{"formula": "amorphous SiO2 with 4.1 OH per nm²", "case": "MoOCl4 adsorbed, 1.45 nm² cell, gas at 10 Pa", "xc": "transition-state theory on r²SCAN+rVV10", "remark": "not checked against measurements; one patch of a glass that a learned potential made; the slab has a lower form", "log10(equilibrium coverage) of the molecularly adsorbed species at 250 °C, as a fraction of sites and with reactions neglected": -5.0}